Simulation summary

2nd TS for Ga-As cleavage with OH⁻(aq) as the etching species and the Ga(OH)2(H2O)-AsH2 cluster standing in for GaAs, 6 further explicit waters, etchant at 1 mol/L, hydrolysis; at this point: H transfer by ωB97M-V/SMD//B3LYP-D4 => IAO atomic charge at the Ga centre 1.35 e, IAO charge on the leaving As -0.45 e